Calculated properties

Task: estimate the SG4 result for Ca2IrNi3P4 (P-4m2) (at 16 GPa).
Answer: near-Fermi-level density of states (DOS, window half-width ≈ 0.2 eV) 0.475 states/eV per atom

Q: What does DFT-PBEsol give for Be2SnPbAs4 (I-4) (at 3 GPa)?
A: The near-Fermi-level density of states (DOS, window half-width ≈ 0.2 eV) is 0.031 states/eV per atom.

Task: estimate the PBEsol+DMFT result for MoSe6V2 (P-1).
Answer: calculated energy gap 0.00 eV

Task: estimate the WC result for BHfRh3 (Pm-3m).
Answer: bulk modulus K 245 GPa